Computed values

1. the transition state of the gas-phase ligand exchange Ir(CH2CHCHCH2)Cp + AlCl3 → Ir(CH2CHCHCH2)Cl + AlCpCl2, singlet path, step 1 of 2: ωB97X-D3(BJ) length of the Ir–C bond that is cleaved in the reaction 2.16 Å, Ir-C Mayer bond order (bond broken by the reaction) 1.40, length of the Al–Cl bond that is cleaved in the reaction 2.15 Å, Al-Cl Mayer bond order (bond broken by the reaction) 1.00, Ir-Cl bond distance (bond that forms during the reaction) 2.91 Å, Mayer bond order for the iridium–chlorine bond established in the course of the reaction 0.16